According to PBEsol, orthorhombic Ca2C3 (Pnnm, #58) has an effective mass of electrons of 0.70 m_e.

At the mBJ level, trigonal MgTlSbCl6 (P312, #149) shows an effective mass of electrons of 1.64 m_e.

At the PBEsol+U level, Mg2ZnHgS4 (P-42m) shows an effective mass of electrons of 0.18 m_e.

At the LDA+SOC level, cubic LiScRhP (F-43m, #216) shows an effective mass of electrons of 0.44 m_e.

According to PBEsol, orthorhombic Al3As2Sb (Imm2, #44) has an effective mass of electrons of 0.32 m_e.

At the LAK level, ScSbO3 (R3m) shows an effective mass of electrons of 0.61 m_e.

At the PBEsol level, monoclinic CsRb5Au2Br4 (C2/m, #12) (remark: doubtful) shows an effective mass of electrons of 0.99 m_e.

According to PBEsol, tetragonal YCuOTe (P4/nmm, #129) has an effective mass of electrons of 1.15 m_e.

At the PBEsol level, tetragonal Lu2TaNbO8 (I-4, #82) shows an effective mass of electrons of 2.92 m_e.

According to LDA, ScInN2 (Cmmm) has an effective mass of electrons of 0.22 m_e.

At the PBEsol level, monoclinic Y2SiC2N6 (C2/m, #12) shows an effective mass of electrons of 1.01 m_e.

According to r²SCAN, monoclinic ordered Sn0.1Ge0.1Si0.8 (Cm, #8) has an effective mass of electrons of 0.25 m_e.